Simulation summary

r²SCAN gives BaMg₁₂Au₆ in R3̄m a theoretical electronic band gap of 0.00 eV.
r²SCAN predicts that AlB2-type ThNi₂ has a majority-minus-minority spin polarisation of the current of 0.00 %, a smallest principal plasma frequency of 4.53 eV, an ωp (maximum over directions) of 4.79 eV, a ρ × λ of 9.4 10⁻¹⁶ Ω m², a ρ0λ along the optimal transport axis of 9.4 10⁻¹⁶ Ω m² and a resistivity × electron MFP, worst axis of 9.5 10⁻¹⁶ Ω m².
r²SCAN predicts that the MgPa₃O₈(1 1 1) surface in Pm3̄m has a surface energy γ of 0.87 J m⁻².
r²SCAN gives Sc3CuGa2 in P-3m1 a net magnetization of 0.00 μ_B/atom.
r²SCAN predicts that Na3PtIn3O8 in R-3m has a ΔHf of -1.66 eV atom⁻¹.
r²SCAN predicts that L12 Pt3Sn in Pm-3m has a bulk modulus B0 of 222 GPa.
r²SCAN predicts that a single antimony impurity atom in Ti₈CN₄ in P4̄m2 has a solution enthalpy ΔH_sol of antimony of 3.45 eV, an antimony solution energy E_sol at saturation of 4.36 eV and a ΔV per Sb atom of 8.0 Å^3.
r²SCAN gives NiZnGa in Pnma a ΔHf of -0.24 eV atom⁻¹.